| compound | space group | functional | remark | result |
|---|---|---|---|---|
| Ge₃C | R3m, No. 160 | HSE | doubtful: it includes the strain energy of another functional's geometry | ΔHf 0.6 eV per atom |
| EuSb2O4I | P4/mmm | GGA-PBEsol | without LO-TO splitting | highest phonon wavenumber at q = 0 (without LO–TO splitting) 454 cm-1 |
| LaPtN | P42/mmc | GGA-PBEsol | - | resistivity–mean free path product in the basal plane 28.92 10⁻¹⁶ Ω m²; ρ × λ parallel to the c axis 49.90 10⁻¹⁶ Ω m²; polycrystalline Poisson's ratio ν (Hill average) 0.366; isotropic aggregate VP 4.255 km/s; polycrystalline transverse sound velocity 1.956 km/s; θD from elastic constants 251.2 K |
| AlCoCaSi₂ | I-4m2, No. 119 | mBEEF | - | ΔHf -0.4 eV per atom |